Computed values

crystal	system	method	remark	segregation energy from an interstitial site in bulk Ir (negative if bound) (most stable site) [eV]
B at the Σ9 (221)[1-10] symmetric tilt grain boundary in fcc Ir	one solute atom per 0.89 nm²	RPBE	the same calculation in r2SCAN missed its lab check	-1.55